## 0.25 ML O(hcp)/Ru(0001)-(2×2), surface Ru atom (bonded to 9 Ru, and to N of the adsorbate; 1.2 Å below the adsorbate-free surface's top heavy atom) beside intact adsorbed NH2, adsorbate coverage of 0.99 per nm²
r²SCAN+rVV10 results
d_min(Ru–Ru): 2.57 Å
d_max(Ru–Ru): 2.74 Å
substrate–adsorbate bond distance d(Ru–N): 2.07 Å